Q: What does r²SCAN+rVV10 shifted to the HSE06 gap give for NH4Cl·NH3 (space group Pca2_1)?
A: The onset of direct absorption at 1 per μm is 6.58 eV, the calculated onset above band gap is 0.35 eV, the onset of direct absorption at 10 per μm is 7.02 eV, the direct absorption at 589 nm is 0.00 per μm and the efficiency of an ideal solar cell 0.5 μm thick by direct absorption is 0.0 %.

Task: estimate the r2SCAN meta-GGA result for PtMo12Si3 (space group Pmmm).
Answer: nearest neighbours (Mo–Mo) 2.39 Å, nearest neighbours (Mo–Si) 2.72 Å and nearest neighbours (Mo–Pt) 2.76 Å